* N on O's site near the interface of amorphous Al2O3 on amorphous InGa3Zn2O8, 5.2 Å into the amorphous Al2O3 from interface 1, at a site bonded to 4 Al: HSE06 (remark: one site in one model; not converged with the cell's size; this method missed its lab check) Fermi level above the amorphous InGa₃Zn₂O₈ VBM at which charge states +1 and 0 have equal formation energy 1.80 eV, E_CBM(a-InGa₃Zn₂O₈) − ε(+1/0) 1.06 eV, Fermi level above the amorphous Al₂O₃ VBM at which charge states +1 and 0 have equal formation energy 1.45 eV, E_CBM(a-Al₂O₃) − ε(+1/0) 3.99 eV